Computed values

Q: What does r2SCAN give for Ca2MgTeS2 in C2/c (remark: doubtful: the cell and its end members may not have kept one structure)?
A: The energy of mixing from Ca2MgS3 and Ca2MgTe3 in the Immm structure is 58.26 meV/atom.